Task: estimate the r2SCAN meta-GGA result for Sb8S6TeSe5 [Pm, No. 6] (remark: doubtful: it includes the strain energy of another functional's geometry).
Answer: mixing enthalpy with respect to P21/m Sb4S3Se3 and P21/m Sb4S3Te3 3.461 meV per atom